Simulation summary

Compound; Symmetry; Case; Theory; Result; experiment
VMoC; I-4m2, tetragonal; -; PBEsol; "elastic stiffness coefficient c33 268.6 GPa; elastic stiffness coefficient c44 121.3 GPa; ħω_p (directional average) 3.716 eV; in-plane Drude plasma frequency 4.279 eV; orientation-averaged ρλ product 11.52 10⁻¹⁶ Ω m²; resistivity–mean free path product in the basal plane 8.724 10⁻¹⁶ Ω m²"; -
MgSO4; I-4, tetragonal; -; PBEsol; "elastic stiffness coefficient c33 22.17 GPa; elastic stiffness coefficient c44 5.99 GPa; Poisson's ratio (Hill) 0.213; polycrystalline longitudinal sound velocity 3.330 km/s; S-wave velocity of the polycrystalline material 2.010 km/s; elastic Debye temperature θD 255.7 K"; -
SiC; P3m1, trigonal; biaxially strained by +0.75% in the (0001) plane; PBEsol; "elastic stiffness coefficient c33 490.1 GPa; elastic stiffness coefficient c44 129.9 GPa; elastic strain energy 1.924 meV atom⁻¹; mean in-plane normal stress in the tension-positive convention 4.034 GPa; Poisson's ratio (Hill) 0.171; polycrystalline longitudinal sound velocity 11.66 km/s"; "unstrained SiC (phase not stated): longitudinal speed of sound 11.94 km/s (ceramic, sintered, 3.16 g/cm3); unstrained SiC (α, P63mc): Poisson's ratio 0.19 (ceramic)"
ordered Ga0.5Al0.5P; P3m1, trigonal; +2% [0001] uniaxial strain; PBEsol; "elastic stiffness coefficient c33 172.6 GPa; elastic stiffness coefficient c44 38.19 GPa; elastic strain energy 4.076 meV atom⁻¹; uniaxial stress σ (positive in tension) 3.228 GPa; Poisson's ratio (Hill) 0.252; polycrystalline longitudinal sound velocity 6.714 km/s"; -